{"compound": "rock-salt TiN", "space_group": "Fm-3m", "method": "WC", "average DOS within approximately ±0.2 eV of the Fermi level [states/eV per atom]": 0.421, "average Fermi velocity [10⁵ m/s]": 7.084}